Simulation summary

CeCuSn (No. 194) by PBEsol -> maximum local spin moment 0.747 μB
AlCu2IrMo2Ni2 (No. 47), 1 + 1 superlattice by r2SCAN (remark: doubtful: it includes the strain energy of another functional's geometry) -> E_f 0.05 eV/atom
Br2TiZr, two-dimensional crystal, two layers, turned 180°, Br over Ti by PBE+D3(BJ) (remark: doubtful) -> electron work function 4.11 eV
anatase titanium(IV) oxide by LDA -> static dielectric constant ε0 41.6; vs lab value: static permittivity 31 (anatase, average over directions)
AlGaNP (No. 6), 1 + 1 superlattice by PET-MAD-S 1.6 (machine-learned potential) -> bulk modulus K 115 GPa
Ge2S5Sb2, two-dimensional crystal, two layers, turned 180°, S over a deeper S by PBE0@PBE -> valence band maximum below the vacuum level 5.87 eV
Al3As2Sb (No. 156) by r2SCAN -> direction-averaged hole mass mh (harmonic mean) 0.250 mₑ
Bi2SeTe2, two-dimensional crystal, two layers, turned 180°, Te over Te by PBE+D3 -> EA 4.47 eV